Calculated properties

| Compound | Space group | System | Method | Remark | Surface energy per unit area [J/m²] |
|---|---|---|---|---|---|
| Ti2PdN | No. 194 | (10-11) face | r2SCAN | - | 1.96 |
| LiNd2RuO6 | No. 14 | (011) face | r2SCAN | may be polar | 1.25 |